Computed values

Formula  Symmetry  Case  Theory  Remark  Result  observed
Ag3 Ba2 Mg1 Sn4  P-4m2  neutral vacant silver site (Va_Ag) (5-fold site), pure-element reservoirs, 30-atom supercell  PBEsol  -  formation energy 0.88 eV  -
Hf1 S3  P2₁/m  ruthenium-for-sulfur substitution (Ru_S) (site 2 of 3), Ru doping level: 16.7%  r²SCAN  doubtful: the moment doesn't fit the electron count, so bands are partly filled on this k-mesh  net spin moment of the cell 1.196 μB; largest spin moment on one atom 0.929 μB  -
NaTaN2  I-42d  (110) surface, 3.8 Å film  PBEsol  -  theoretical smallest direct gap 1.317 eV  -
Cu1 Ni7 Pt1  Fmm2  -  r²SCAN  -  magnetic moment 0.60 μB per atom  -
In3 La9 O2  P-3m1  neutral interstitial indium (Inᵢ), pure-element reservoirs, 28-atom supercell  r2SCAN+rVV10  -  formation energy 1.63 eV  -
Al2 Co1 Ru2  I4/mmm  -  r²SCAN  -  volume 13.3 Å³ per atom  -
KTlS3  Cc  N substituting for S (next to 2 S), 1 in 18  r²SCAN  -  substitution energy 2.10 eV  -
C1 Zr2  R-3m  (11-20)-oriented surface, slab thickness = 6.6 Å  r²SCAN  -  surface energy 2.55 J/m²  -
Ta3In2Se6  C2  neutral Ta-on-Se antisite, 33-atom cell, from the pure elements  r²SCAN  -  formation energy 4.39 eV  -
ZnGeO3  Ibam  -  HSE06  -  theoretical band gap 4.35 eV  -
Ag8 Cu1  C2/m  (001)-oriented surface, slab thickness = 10.7 Å  PBEsol  -  surface energy 1.18 J/m²  -
PtSi  I4/mcm  (110) surface, 11.6 Å film  HSE06  doubtful: it includes the strain energy of another functional's geometry  surface energy 0.94 J/m²  -
Fe4 Nb1 P4 Zr3  Pm  -  HSE06  -  theoretical band gap 0.00 eV  -
Cu1 Sc1 Y1  I4mm  (110)-oriented surface, slab thickness = 11.7 Å  PBEsol  -  surface energy 1.15 J/m²  -
ReSi11N16  P1  -  HSE06  -  theoretical widest gap near the Fermi level 1.763 eV; theoretical gap between filled and empty levels 1.763 eV  -
In1 Mg5 Zn2  Fmmm  neutral interstitial oxygen atom (Oᵢ), pure-element reservoirs, 32-atom supercell  r²SCAN  -  formation energy -4.44 eV  -
Cs2AcYTe4  Imm2  -  r²SCAN  -  mean distance from Y to its 6 nearest neighbours 3.158 Å  -
Al1 As3 Ga3 P1  P3m1  neutral gallium on the phosphorus site (Ga_P), pure-element reservoirs, 32-atom supercell  HSE06  doubtful: it includes the strain energy of another functional's geometry  formation energy 2.74 eV  -
Au2 Cu1 Mg3 Y3  P31m  neutral copper on the magnesium site (Cu_Mg), pure-element reservoirs, 27-atom supercell  SOGGA11  doubtful: it includes the strain energy of another functional's geometry  formation energy 0.13 eV  -
Bi1 Ge2 Sb3 Te8  Cm  -  PET-MAD-S 1.6 (machine-learned potential)  doubtful: it includes the strain energy of another functional's geometry  formation energy -0.13 eV per atom  -
Ba2 Ga4 In3 Sn1  P-4m2  neutral indium on the gallium site (In_Ga) (site 3 of 3), pure-element reservoirs, 30-atom supercell  r²SCAN  -  formation energy 0.05 eV  -
O10 Te2 V2 Zn1  P-1  neutral vacant oxygen site (Va_O) (site 1 of 5), 30-atom supercell  HSEsol  doubtful: differences from other cells or methods may come from unequal k-meshes, smearings or other settings  largest spin moment on one atom 0.782 μB  -
As3 Sc4 Te1  Cmmm  -  SCAN+rVV10  -  density of states within about 0.4 eV of the Fermi level 0.287 states/eV per atom  -
Al1 O5 Ti2  Cmcm  (001)-oriented surface, slab thickness = 19.3 Å  BLYP+U  -  density of states within about 0.2 eV of the Fermi level 0.447 states/eV per atom  -
Ag4AuSnSb2  P-4m2  -  LDA  -  density of states within about 0.4 eV of the Fermi level 0.358 states/eV per atom  -
Ga2 S3  Cmc2₁  freestanding sheet, N = 2 layers  HSE06+D3  -  theoretical band gap 2.94 eV  bulk Ga2 S3 (Cc): band gap = 3.4 eV
Ba2SrIn2As4  C2/m  (010) surface, 8.7 Å film  HSE06  -  ionization energy 3.19 eV  -
Ag1 Ga1 Mg1 Pt1  F-43m  cadmium-for-magnesium substitution (Cd_Mg), site fraction 1/8  PBEsol  doubtful  density of states within about 0.4 eV of the Fermi level 0.322 states/eV per atom  -
Au3 Ga1 Sn1  P2₁/m  (010)-oriented surface, slab thickness = 4.2 Å  HSE06  -  theoretical band gap 0.00 eV  -
Mg2 Se1 Te1  I-42d  -  PBEsol  -  elastic constant C44 19.36 GPa; Poisson's ratio (Hill average) 0.357; longitudinal speed of sound in a polycrystal 4.074 km/s; transverse speed of sound in a polycrystal 1.919 km/s; elastic Debye temperature 208.0 K  -
Ga1 La1 Pd4  Cmmm  lead-for-gallium substitution (Pb_Ga), site fraction 1/6  SevenNet-0 (machine-learned potential)  -  substitution energy 1.22 eV  -
Ba5B4O10F2  C2/c  -  HSE12  -  theoretical widest gap near the Fermi level 6.859 eV; theoretical gap between filled and empty levels 6.859 eV  -